Crystal & Symmetry & Method & Static refractive index n(0) & ion-clamped dielectric constant & Optical constant n at 589 nm & Long-wavelength Δn & Birefringence at a wavelength of 589 nm & ν$_{d}$ \\
\hline
Sr2Cd(BO3)2 & C2/m & r2SCAN shifted to the HSE06 gap & 1.75 & 3.08 & 1.77 & 0.050 & 0.051 & 57 \\